{"compound": "missing Ge atom close to the GeO2/Ge(001) heterointerface", "system": "0.9 Å into the Ge from interface 1, at a site bonded to 2 Ge + 2 O", "method": "TASK", "remark": "one site in one model; one charge is only metastable; the defect moves or rebonds away from this site; includes a wider rearrangement of the stack; not converged with the cell's size; the same calculation in HSE06 missed its lab check", "ε(-2/-4) − E_VBM, Ge [eV]": 0.98, "ε(-3/-4) − E_VBM, Ge [eV]": 1.02}